Calculated properties

crystal	system	method	remark	electron barrier shift ΔΦ$_e$ at the upper interface (nonstoichiometric minus stoichiometric) [eV]
shorted FeCAP made of (001)-oriented Pca21 HfO$_2$ and Mo(110) electrodes	8 cation planes thick, bcc Mo strained to fit the film, abrupt single-domain model, polarization counted from cubic fluorite, with 1/2 O added and 1/2 H added for each outermost cation at its top interface, polarized away from the top interface	RPBE on r2SCAN+rVV10 geometries	not checked against measurements	0.00
MFM capacitor at 0 V (ferroelectric: Pca21 Hf$_{0.5}$Zr$_{0.5}$O$_2$ (111), both electrodes: Ir (111))	6 cation planes thick, ordered alloy, fcc Ir strained to fit the film, abrupt single-domain model, polarization counted from cubic fluorite, with 1 O removed for each outermost cation at its top interface, polarized toward the top interface	RPBE on r2SCAN+rVV10 geometries	not checked against measurements	-0.83
shorted FeCAP made of (001)-oriented Pca21 Hf$_{0.5}$Zr$_{0.5}$O$_2$ and W(110) electrodes	8 cation planes thick, ordered alloy, bcc W strained to fit the film, abrupt single-domain model, polarization counted from cubic fluorite, with Ti in place of all the outermost cations at its top interface, polarized toward the top interface	PBEsol on r2SCAN+rVV10 geometries	not checked against measurements	0.12
a shorted capacitor of polar (Pca21) Hf0.5Zr0.5O2 (001) between Si-ended CoSi2(001) electrodes	8 cation planes thick, ordered alloy, fluorite-type CoSi2 strained to fit the film, abrupt single-domain model, polarization counted from cubic fluorite, with 1/2 O removed and 1/2 N added for each outermost cation at its top interface, polarized away from the top interface	PBEsol on r2SCAN+rVV10 geometries	not checked against measurements; the electrode is strained by up to 5.1%	-0.02